Calculated properties

| crystal | symmetry | functional | shear modulus (Hill average) [GPa] | Young's modulus (Hill average) [GPa] | elastic constant C11 [GPa] | elastic constant C12 [GPa] | elastic constant C13 [GPa] | elastic constant C33 [GPa] |
|---|---|---|---|---|---|---|---|---|
| GeSi3 | P3m1 | PET-MAD-S 1.6 (machine-learned potential) | 53.37 | 132.2 | 160.8 | 53.39 | 34.75 | 189.5 |